Computed values

crystal & space group & system & method & result \\
\hline
GaP & R$\bar{3}$m & neutral interstitial O ($\mathrm{O_{i}}$), Ga-rich case, periodic cell with 28 atoms & SevenNet-0 (machine-learned potential) & formation energy -2.05 eV \\
Al$_{3}$BAs$_{4}$ & R3m & neutral As vacancy ($\mathrm{V_{As}}$) (site 4 of 4), periodic cell with 32 atoms & GGA-PBEsol & mean outward shift of the defect site's first shell of neighbours -0.227 Å; largest shift of a host atom 0.273 Å \\